Simulation summary

When MoTiCN (space group R3m, no. 160) (on the lattice of TiZrCN) is calculated with r²SCAN, the electronic density of states near the Fermi level (within about 0.2 eV) is 0.440 states/eV per atom and the average Fermi velocity is 4.508 10⁵ m/s.